| formula | space group | system | theory | remark | result |
|---|---|---|---|---|---|
| Ca3 Cu7 Mg1 Zn1 | No. 160 | - | HSE06 | - | formation energy -0.10 eV atom⁻¹ |
| Al6 As1 P3 Sb2 | No. 156 | Al-site Si (Si_{Al}) (site 4 of 6), 1/18 substitution | r²SCAN | - | calculated largest energy gap near the Fermi level 0.786 eV; calculated HOMO-LUMO gap 0.000 eV |
| Sc4FeAl3 | P4/mmm | (110) surface, 6.8 Å film | PBEsol | - | γ_surf 1.68 J m⁻² |
| tetragonal YOCl | P4/nmm | F substituting for O, 1 in 8 | PBEsol | - | ΔE_sub 1.99 eV |
| ordered TiNiGe₀.₇₅Si₁.₂₅ | No. 6 | Ni-site Mn (Mn_{Ni}) (site 1 of 4), 1/8 substitution | PBEsol | - | ΔE_sub 0.47 eV |
| ordered SnS₁.₅Te₀.₅ | No. 12 | - | HSE06+D3 | - | calculated energy band gap 1.17 eV |
| Ag2 Al1 Au5 | No. 55 | (100) surface, slab thickness = 5.6 Å | PET-OMAD-S (machine-learned potential) | - | γ_surf 1.09 J m⁻² |
| magnesium metagermanate ilmenite | - | Mg-site P (P_{Mg}), 1/8 substitution | LDA | - | net magnetic moment of the simulation cell (spin only) 0.983 μ_B; largest local spin magnetic moment μ_spin 0.341 μ_B |
| S4 Se2 Sn1 W2 | - | neutral Sn on the Se site (Sn_{Se}) (8-fold site) in a sheet, 27-atom supercell | PBE0@PBE | doubtful | calculated largest energy gap near the Fermi level 1.385 eV; calculated HOMO-LUMO gap 1.385 eV |
| Zr4CoAg | P4/mmm | (110) surface, 9.0 Å film | PBEsol | - | net spin moment 0.00 Bohr magnetons per atom |
| trigonal barium disilicide | No. 164 | - | r²SCAN | - | DOS within ~0.4 eV of E_F 0.291 states/eV per atom |
| Cu1 Ni4 Ta1 | No. 216 | Ni-site Pd (Pd_{Ni}), 1/16 substitution | HSE06 | doubtful: it includes the strain energy of another functional's geometry | ΔE_sub 0.20 eV |